[r²SCAN+rVV10] monoclinic As2Se3 (P21/c), Cr on As's site, on the 4e site with 3 Se neighbours at a mean 2.42 Å (remark: this charge state isn't settled): net atomic charge of Cr from Bader analysis, defect charge state +1 = 1.20 e